DFT results

A surface Ru atom (bonded to 9 Ru, and to Cl of the adsorbate; 1.2 Å below the adsorbate-free surface's top heavy atom; one of 5 alike) beside reacted TiCl4 (split into Cl3Ti (on O and Ru) and Cl (on Ru)) on Ru(0001)-p(2×2)-O (θ = 1/4, hcp sites) (adsorbate coverage of 0.99 per nm²) was studied in r²SCAN+rVV10 (remark: other products may be lower), where its shortest Ru–Ru bond length equals 2.58 Å, its longest Ru-Ru bond distance equals 2.72 Å and its substrate–adsorbate bond distance d(Ru–Cl) equals 2.43 Å.